formula, case, method, Ge-Cl distance (breaking bond) [Å], Ge-Cl Mayer bond order (breaking bond), Si-Cl distance (forming bond) [Å], Si-Cl Mayer bond order (forming bond)
transition state for the gas-phase abstraction reaction GeCl4 + SiCl3 → GeCl3 + SiCl4, doublet pathway, ωB97X-D3(BJ), 2.27, 0.74, 2.47, 0.49